Simulation summary

## Cu2InGaO4 [P-3m1], +2.4% biaxial strain in the (0001) plane, other dimensions held
PBE results
remark: without LO-TO splitting
top zone-centre optical mode: 657 cm^-1

## TiReSi (titanium rhenium silicide) [P6̄2m, no. 189], +3% [0001] uniaxial strain
r²SCAN results
remark: without LO-TO splitting
top zone-centre optical mode: 475 cm^-1

## BiInS₃ (bismuth indium sulfide), two-dimensional structure
PBE results
mean nearest-neighbour distance: 2.579 Å
height difference Δz between the highest and lowest atoms: 6.834 Å
a-axis length: 3.796 Å
b-axis lattice constant: 14.70 Å
mean bond length between the In site and its 3 nearest neighbours: 2.515 Å

## Zn₃S₂Se [P3m1, no. 156]
PBE results
calculated energy gap: 1.42 eV

## MnZnSnO₄ (manganese zinc tin oxide) [Pnma, no. 62]
PBE+U results
mean atomic volume: 13.1 A^3/atom

## Ge₃Si₇ [Cm, no. 8], -1.2% [100] uniaxial strain
Tersoff (force field) results
mean atomic volume: 20.6 A^3/atom

## GeSi₃O₈ [Fmm2, no. 42], under an applied pressure of 12 GPa
HSE06@PBE results
calculated energy gap: 6.86 eV

## wurtzite ZnS [P6₃mc, no. 186], initial structure: wurtzite
r²SCAN results
remark: doubtful: it includes the strain energy of another functional's geometry
relative energy vs. the R3m polymorph: 0.70 meV per atom

## MoSeTe [P3m1, no. 156]
LDA results
remark: doubtful: it includes the strain energy of another functional's geometry
formation energy per atom: -0.45 eV/atom

## Ba2VCrO5 [Cc]
PBE+U results
a-axis length: 17.46 Å
b-axis lattice constant: 5.826 Å
lattice parameter c: 5.777 Å
conventional unit-cell parameter β: 109.2 degrees

## As₂Se₃ [C2/m, no. 12], (100)-plane biaxial strain: -1%
PET-OMat-S+D3(BJ) (machine-learned potential) results
remark: without LO-TO splitting
top zone-centre optical mode: 248 cm^-1

## MgZnO₂ (magnesium zinc oxide) [Pmn2₁, no. 31]
mBJ results
m_e*: 0.41 mₑ

## Ge₁₁Si [Cm, no. 8]
PBE results
formation energy per atom: 0.01 eV/atom

## Bi₂FeAlO₆ (bismuth iron aluminum oxide) [R3, no. 146]
vdW-DF-C09 results
magnetization M: 0.50 μ_B/atom

## Ta2NbVO10 [Pm], +3% uniaxial strain along [100], other dimensions held
r²SCAN results
calculated direct band gap: 1.939 eV

## NbC (niobium carbide) [F4̄3m, no. 216], under an applied pressure of 10 GPa
PBE results
a-axis length: 4.759 Å
volumetric mass density: 6.465 g/cm3
mean nearest-neighbour distance: 2.061 Å
d_min(Nb–any atom): 2.061 Å
experimental value: NbC (Fm-3m) at ambient pressure: density = 7.8 g/cm³ (298 K)

## Sc₂MnS₄Cl₂ [I4/mmm, no. 139], +1.5% [110]/[001] shear strain
PW91 results
calculated energy gap: 0.00 eV

## MoN (molybdenum nitride) [P6₃/mmc, no. 194]
PBEsol results
mean density of states in a window of roughly ±0.2 eV centred on E_F: 0.383 states/eV per atom

## Ba₂ZrGeO₆ [Amm2, no. 38]
PBEsol results
frequency of the lowest Γ-point optical mode (negative values denote imaginary frequencies): 92.82 cm^-1

## alpha-Ti [P6₃/mmc, no. 194], (0001)-plane biaxial strain: +1%
PBEsol results
remark: without LO-TO splitting
top zone-centre optical mode: 201 cm^-1

## MoSSe [P6̄m2, no. 187]
GW (G₀W₀@PBE) results
calculated direct band gap: 1.299 eV

## intermetallic RhAuCu₂Zn₄ [Pmmm, no. 47]
PBEsol results
mean atomic volume: 13.3 A^3/atom

## TiMo₃N₄ (titanium molybdenum nitride) [P2/m, no. 10], (001)-plane biaxial strain: -0.8%
PBEsol results
calculated energy gap: 0.00 eV

## Hg₅S₄Se [I4̄m2, no. 119]
Stillinger-Weber (force field) results
remark: without LO-TO splitting
top zone-centre optical mode: 346 cm^-1

## Al3BN4 [P-43m]
GW (G₀W₀@PBE) results
calculated energy gap: 4.63 eV

## wurtzite InN [P6₃mc, no. 186], (0001)-plane biaxial strain: +1.6%
PET-OMat-S (machine-learned potential) results
E_strained − E_unstrained: 5.611 meV per atom
⟨σ_∥⟩ (tension positive): 3.523 GPa

## SrPbRu₂O₆ (strontium lead ruthenium oxide) [I4̄2m, no. 121], (110)-plane biaxial strain: -1%
PBEsol results
relative change in the (110) interplanar spacing: 0.951 %

## GaP (gallium phosphide) [P6₃/mmc, no. 194]
HSE06@PBE results
calculated direct band gap: 1.513 eV
experimental value: GaP (phase not stated): smallest direct gap = 2.88 eV (77 K)

## rock salt CdS
r²SCAN results
remark: doubtful: it includes the strain energy of another functional's geometry
E − E_ZB: 80.34 meV per atom

## Cu₂InScO₄ (copper indium scandium oxide) [P3̄m1, no. 164], lattice parameters set to Cu₂InAlO₄ values
r²SCAN+D3(BJ) results
G_VRH: 31.18 GPa
Young's modulus (Voigt–Reuss–Hill average): 89.38 GPa
C11: 284.5 GPa
C12: 142.8 GPa
C13: 178.3 GPa

## ReTe₂ (rhenium telluride) [P6₃/mmc, no. 194]
rev-vdW-DF2 results
a-axis length: 3.679 Å
lattice parameter c: 13.34 Å
volumetric mass density: 9.376 g/cm3
mean nearest-neighbour distance: 2.702 Å
d_min(Re–any atom): 2.702 Å
experimental value: ReTe2 (orthorhombic, Pbca): density = 9.712 g/cm³ (X-ray density)

## CoF [Fm-3m], at 10 GPa
LDA results
remark: doubtful
mean density of states in a window of roughly ±0.2 eV centred on E_F: 1.819 states/eV per atom